BEEF-vdW on rev-vdW-DF2 geometries run on bare tetragonal SrTiO3(001), SrO-ended, ordered monolayer of the sulfonic acid C4H10O3S (R-SO3H → RSO3* + H*, R = butyl, H* on a surface anion) (remark: not checked against measurements; a small difference, which magnifies errors) finished: ΔE per added molecule (2.20 → 3.30 molecules/nm², ΔE < 0 favorable) = -2.6 eV, ΔE per added molecule (3.30 → 4.95 molecules/nm², ΔE < 0 favorable) = -1.2 eV
r²SCAN+rVV10 on rev-vdW-DF2 geometries run on unmodified AlN (10-10) surface, ordered monolayer of the alcohol C10H5F17O (R-OH → RO* + H*, R = 1H,1H,2H,2H-perfluorodecyl, H* on a surface anion) (remark: not checked against measurements; a small difference, which magnifies errors) finished: ΔE per added molecule (2.16 → 2.59 molecules/nm², ΔE < 0 favorable) = -3.8 eV, ΔE per added molecule (2.59 → 3.24 molecules/nm², ΔE < 0 favorable) = -3.6 eV